| Crystal | Symmetry | Theory | Orientationally averaged effective hole mass (harmonic average) [m0] | Shear modulus (VRH average) [GPa] | Hill-averaged Young's modulus [GPa] | Stiffness matrix element C11 [GPa] | Stiffness matrix element C12 [GPa] |
|---|---|---|---|---|---|---|---|
| Al4 As1 P3 | No. 115 | PBEsol | 0.330 | 44.15 | 112.5 | 151.1 | 35.44 |